scandium indium selenide (ScInSe3) in No. 36
functional: HSE
calculated direct gap Eg^dir: 1.84 eV

radium lutetium oxide (Ra3Lu4O9) in No. 148
functional: HSE
calculated direct gap Eg^dir: 4.58 eV

Al3BN4 in No. 8
functional: HSE
calculated direct gap Eg^dir: 5.32 eV
ρ: 3.33 g/cm3
energy relative to the most stable decomposition products: 262 meV/atom

orthorhombic ZnSnN2 in Pna21
functional: HSE
calculated direct gap Eg^dir: 1.41 eV
calculated electronic band gap Eg with SOC included: 1.41 eV
ρ: 6.55 g/cm3
energy relative to the most stable decomposition products: 26 meV/atom

tin telluride in No. 62
functional: HSE
calculated direct gap Eg^dir: 0.73 eV
observed: SnTe (NaCl type, Fm-3m): band gap 0.18 eV (at L)

Mg2VO3 in P-3m1
functional: HSE
calculated direct gap Eg^dir: 3.48 eV

Li2MgSiTe4 in No. 121
functional: HSE
calculated direct gap Eg^dir: 2.28 eV
calculated electronic band gap Eg with SOC included: 2.04 eV
ρ: 3.96 g/cm3
energy relative to the most stable decomposition products: 13 meV/atom

BaGdFe4O7 in P21
functional: r2SCAN+U
calculated direct gap Eg^dir: 1.71 eV

barium hafnium oxide (Ba6HfO8) in No. 225
functional: PBE0
calculated direct gap Eg^dir: 4.57 eV
ρ: 6.05 g/cm3
energy relative to the most stable decomposition products: 52 meV/atom

Si2Se in No. 63
functional: HSE
calculated direct gap Eg^dir: 0.50 eV

La2NiZrO6 in P21/c
functional: r2SCAN+U
calculated direct gap Eg^dir: 4.20 eV

CsAsCl4 in No. 4
functional: HSE
calculated direct gap Eg^dir: 3.85 eV

intermetallic Ti3CrAl2 in No. 164
functional: r²SCAN
calculated direct gap Eg^dir: 0.44 eV

Li2GeN2 in No. 14
functional: r2SCANh
calculated direct gap Eg^dir: 4.22 eV
calculated electronic band gap Eg with SOC included: 4.20 eV
ρ: 3.83 g/cm3
energy relative to the most stable decomposition products: 30 meV/atom

Ga2Si2O7 in No. 15
functional: HSE
calculated direct gap Eg^dir: 5.98 eV

lanthanum scandium oxide (La3Sc5O12) in No. 230
functional: HSE
calculated direct gap Eg^dir: 5.22 eV

scandium indium sulfide (ScInS3) in No. 160
functional: HSE
calculated direct gap Eg^dir: 2.42 eV
calculated electronic band gap Eg with SOC included: 2.39 eV

calcium tantalum oxide (Ca3Ta2O8) in No. 88
functional: HSE
calculated direct gap Eg^dir: 5.87 eV

BiIn3S6 in Pnma
functional: HSE
calculated direct gap Eg^dir: 1.90 eV
calculated electronic band gap Eg with SOC included: 1.30 eV

calcium indium nitride (Ca3InN3) in No. 176
functional: HSE
calculated direct gap Eg^dir: 1.80 eV

silver zinc indium telluride (AgZn2InTe4) in No. 121
functional: HSE06+D3
calculated direct gap Eg^dir: 1.66 eV
calculated electronic band gap Eg with SOC included: 1.38 eV
ρ: 6.01 g/cm3
energy relative to the most stable decomposition products: 8 meV/atom

MgBeSi2Sb4 in No. 82
functional: HSE
calculated direct gap Eg^dir: 1.40 eV
ρ: 4.40 g/cm3
energy relative to the most stable decomposition products: 103 meV/atom

barium strontium zirconium oxide (BaSrZr2O6) in No. 65
functional: HSE
calculated direct gap Eg^dir: 4.97 eV

NiGeF6 in R-3
functional: HSE
calculated direct gap Eg^dir: 6.38 eV
calculated electronic band gap Eg with SOC included: 6.36 eV